DFT results

Crystal; Case; Method; Remark; E(adsorbed products) − E(separated reactants) [eV]
pristine Ru(0001); "reaction Ru(tmm)(CO)3 → Ru(tmm)(CO)2* + CO* (Ru(tmm)(CO)3 = tricarbonyl(trimethylenemethane)ruthenium) at a full inhibitor layer of butanal (bound by butanal → C4H7O* + ½ H2; 3.8 per nm²), less one molecule per cell,, 1.57 nm² cell"; r²SCAN+rVV10; "not checked against measurements; the inhibitors move aside, over an unknown barrier"; -1.70